Calculated properties

- CsCl-type CuGd: r2SCAN meta-GGA energy of formation -0.2 eV per atom
- CaYMgIn in F-43m: r2SCAN meta-GGA unscreened plasma energy of free electrons 2.91 eV, lowest plasmon 10.37 eV, plasmonic quality −ε1/ε2 at 633 nm 0.11, sunlight absorbed by an opaque piece 43 %, daylight through a 10 nm film 25 %, mean interband ε2 from 800 to 2500 nm 34
- O4PtRu in P2_1/c: r2SCAN meta-GGA largest spin moment within a sphere 0.90 μB, best other order less best altermagnet -19 meV per magnetic atom
- CsAuP2S7 in C2/c: r²SCAN+rVV10 mean Bader charge (Cs) 0.85 e, mean Bader charge (Au) 0.45 e, mean Bader charge (P) 1.69 e, mean Bader charge (S) -0.67 e
- Te6Tl3TmY2 in C2/m: r²SCAN+rVV10 energy of formation -1.2 eV per atom
- Hf2NiSb in P2_1/m: r2SCAN meta-GGA electrons per atom (filled shells, Sb 5p) 3.7, band centre from the Fermi level (filled shells, Sb 5p) -4.03 eV
- Na2NiIrO4 in P2/m: r²SCAN+U electrons per atom (filled shells, Ni 3d) 8.2, band centre from the valence band top (filled shells, Ni 3d) -3.61 eV, electrons per atom (filled shells, Ir 5d) 6.8, band centre from the valence band top (filled shells, Ir 5d) -3.36 eV, electrons per atom (filled shells, O 2p) 5.1, band centre from the valence band top (filled shells, O 2p) -4.26 eV
- AsBaPd in P6_3/mmc: r²SCAN+rVV10 plasma frequency 4.32 eV, rms Fermi velocity 5.49 ×10⁵ m/s, resistivity times mean free path 17.6 ×10⁻¹⁶ Ω m², lowest plasma frequency 1.17 eV, highest plasma frequency 5.23 eV, resistivity times mean free path along best axis 12.4 ×10⁻¹⁶ Ω m²
- Li2PbGeCl6 in R3: HSE06 hybrid DFT calculated band gap 4.7 eV
- CsNaTcF6 in P-31c: r2SCAN meta-GGA distance to the next valence band of its spin 0.00 eV, distance to the valence top of the other spin 2.74 eV
- Ag2LaZn3 in Cmcm: r2SCAN meta-GGA electrons per atom (filled shells, Zn 3d) 10, band centre from the Fermi level (filled shells, Zn 3d) -7.47 eV
- Ag9InAl2 in P4/mmm: r2SCAN meta-GGA permittivity at 633 nm (ε1) -19, permittivity at 633 nm (ε2) 11